Simulation summary

| crystal | system | method | remark | adsorption energy E_ads of the reactant (negative = exothermic) [eV] | overall reaction energy ΔE (isolated reactants → isolated products) [eV] | reaction energy from isolated reactants to adsorbed products (before desorption) [eV] | energy of desorption of the volatile reaction product [eV] |
|---|---|---|---|---|---|---|---|
| SiO₂(101) (α-cristobalite, 4.9 single silanols/nm²) | reaction Ge-O-H* + GaMe3 → Ge-O-GaMe2* + CH4 (next cycle's ligand exchange; following O-H* + GeCl4 → O-GeCl3* + HCl and then O-GeCl3* + H2O → O-GeCl2(OH)* + HCl and then O-GeCl2(OH)* + H2O → O-GeCl(OH)2* + HCl and then O-GeCl(OH)2* + H2O → O-Ge(OH)3* + HCl; the grafted Ge is bonded to one O of the surface), 1.63 nm² cell | HSE06-D3(BJ)//r²SCAN+rVV10 with a ωB97M-V cluster correction | not checked against measurements | -0.88 | -1.36 | -1.60 | 0.24 |